First-principles data

When monoclinic HfZrO₄(001) on top of body-centered cubic Mo(100) is calculated with r2SCAN+rVV10 (remark: an idealized interface; this method failed its lab check), the reciprocal of the relaxed-ion interface capacitance per unit area is 0.0 m²/F and the relaxed-ion equivalent oxide thickness change ΔEOT is 0.0 Å.
When Ia-3 Y2O3(110) on Pm-3m RuAl(110) is calculated with r2SCAN+rVV10 (remark: an idealized interface; this method failed its lab check), the reciprocal of the relaxed-ion interface capacitance per unit area is 0.0 m²/F and the relaxed-ion equivalent oxide thickness change ΔEOT is 0.0 Å.
We ran r2SCAN+rVV10 on cubic La₂O₃(110) on top of cubic Ir(100) (remark: an idealized interface; this method failed its lab check) and found that its reciprocal of the relaxed-ion interface capacitance per unit area is 0.3 m²/F and its relaxed-ion equivalent oxide thickness change ΔEOT is 0.1 Å.
We ran r2SCAN+rVV10 on monoclinic HfZrO₄(102̄) on top of face-centered cubic Pt(111) (remark: an idealized interface; this method failed its lab check) and found that its reciprocal of the relaxed-ion interface capacitance per unit area is 0.7 m²/F and its relaxed-ion equivalent oxide thickness change ΔEOT is 0.2 Å.
We ran r2SCAN+rVV10 on Pnma CaZrO3(010) on Fm-3m CoSi2(110) (remark: it rests on a soft mode; an idealized interface; this method failed its lab check) and found that its reciprocal of the relaxed-ion interface capacitance per unit area is -0.4 m²/F and its relaxed-ion equivalent oxide thickness change ΔEOT is -0.1 Å.
We ran r2SCAN+rVV10 on R-3c LaAlO3(10-14), distorted by relaxation, on Fm-3m NiSi2(110) (remark: an idealized interface; this method failed its lab check) and found that its reciprocal of the relaxed-ion interface capacitance per unit area is 0.7 m²/F and its relaxed-ion equivalent oxide thickness change ΔEOT is 0.3 Å.
When hexagonal AlN(112̄0) on top of tetragonal MoO₂(100) is calculated with r2SCAN+rVV10 (remark: an idealized interface; this method failed its lab check), the reciprocal of the relaxed-ion interface capacitance per unit area is -1.7 m²/F and the relaxed-ion equivalent oxide thickness change ΔEOT is -0.6 Å.
When monoclinic Al₂O₃(100) on top of cubic RuAl(110) is calculated with r2SCAN+rVV10 (remark: an idealized interface; this method failed its lab check), the reciprocal of the relaxed-ion interface capacitance per unit area is 0.3 m²/F and the relaxed-ion equivalent oxide thickness change ΔEOT is 0.1 Å.